Simulation summary

1. CoCu2 (space group P-3m1), (0001) face, 12.7 Å film: revPBE magnetic moment 0.53 μB per atom
2. Cl6NiTi (space group R3): LDA magnetic moment 0.25 μB per atom
3. CoMn2Ni (space group P4/mmm), (110) face, 8.1 Å film: LDA magnetic moment 1.99 μB per atom
4. NbO8Ta2Ti (space group P-1): PBEsol magnetic moment 0.02 μB per atom